Calculated properties

* interstitial H at the coincidence interface of tetragonal MoSi2(110) with Ru(0001), A = 1.24 nm² per solute, coincidence lattice of 7:19 surface meshes, azimuthal rotation 4.2°, Ru strained by 1.6% and 1.3%: r²SCAN (remark: not checked against measurements; an idealized interface, with no sites tried inside the Ru; the conductor would break within itself first) free-surface segregation energy from an interstitial site in bulk MoSi2 (negative if bound) (solute on the Ru fracture surface) -1.90 eV
* LiNi$_2$P$_2$ (space group I4/mmm, No. 139), geometry optimized at the r²SCAN level: LAK specific Sharvin conductance, (001) plane 0.605 ×10¹⁵ S/m², specific Sharvin conductance, (100) plane 0.682 ×10¹⁵ S/m², specific Sharvin conductance, (110) plane 0.667 ×10¹⁵ S/m², specific Sharvin conductance, (101) plane 0.672 ×10¹⁵ S/m², specific Sharvin conductance, (111) plane 0.661 ×10¹⁵ S/m²
* gaseous ReO2H, name: hydridodioxorhenium: binary-encounter-Bethe (BEB) theory on Hartree-Fock orbitals with an ωB97M-V threshold (remark: not checked against measurements; its ionization threshold is unsure; Hartree-Fock's electronic state may differ from DFT's; a ground state's spin is unsure) ionization rate constant K$_{iz}$ for Maxwellian electrons at T$_e$ = 2 eV 6.7e-17 m³/s, ionization rate constant K$_{iz}$ for Maxwellian electrons at T$_e$ = 3 eV 7.3e-16 m³/s, ionization rate constant K$_{iz}$ for Maxwellian electrons at T$_e$ = 5 eV 6.1e-15 m³/s, ionization rate constant K$_{iz}$ for Maxwellian electrons at T$_e$ = 10 eV 3.9e-14 m³/s
* Al_W at the (112)[1-10] symmetric tilt grain boundary in C11b WSi$_2$, on the W site under the strongest compression, 1 solute/0.82 nm²: r²SCAN (remark: not checked against measurements; the solute relaxes over 1 Å off that site) impurity segregation energy with respect to a substitutional lattice site in bulk WSi$_2$ (negative if bound) -0.69 eV
* splitting of chemisorbed TiHI₃ into adsorbed TiI₃ and a hydrogen adatom on Al-terminated Al₃Ti(110): harmonic transition-state theory on rev-vdW-DF2 (remark: this method missed its lab check on barriers; the saddle has no imaginary mode on a rigid slab) log₁₀ of the forward rate constant k$_f$ (s⁻¹) at 200 °C 6.6, log₁₀ of the forward rate constant k$_f$ (s⁻¹) at 300 °C 7.7, log₁₀ of the forward rate constant k$_f$ (s⁻¹) at 400 °C 8.5, log₁₀(k_−1/s⁻¹), reverse step, per site with θ = 1 for each reacting adsorbate, T = 300 °C 9.5
* missing oxygen atom in amorphous In-Zn oxide with an In-to-Zn atomic ratio of 1:1, model 1 (162 atoms/cell), Fermi level at E$_C$, reservoir ½O$_2$: HSE06 (relaxed in HSE06) (remark: a learned potential made the glass; not checked against measurements; corrected for the glass's own relaxation) lowest defect formation energy over all sites, charge state +2 1.76 eV
* ZrO$_2$:(Gd,Nb) in the polar Pca2₁ phase, on 3.12% and 3.12% of cation sites respectively, zero stress, single Zr$_{30}$GdNbO$_{64}$ SQS, homogeneous polarization switching via the tetragonal phase: r2SCAN+rVV10 mean anion travel with respect to the cation sublattice 0.575 Å, effective charge per anion over the polarization reversal path -1.97 e
* dissociative electron ionisation of an isolated CH$_2$FCl molecule into CH$_2$Cl⁺, atomic fluorine and 2 outgoing electrons: CCSD(T)//ωB97X-D3(BJ) 0 K thermochemical limit for the reaction 13.36 eV